Calculated properties

## molybdenum mononitride in #194, neutral C<sub>i</sub> center, 32-site supercell, μ_N at the N-rich limit
LAK results
remark: doubtful: it includes the strain energy of another functional's geometry
formation energy: 4.7 eV

## AlAs<sub>4</sub>GaIn<sub>2</sub> in #25, Sn<sub>Ga</sub> center, on 1 of 4 sublattice sites
TPSS results
remark: doubtful: it includes the strain energy of another functional's geometry
substitution energy: 1.1 eV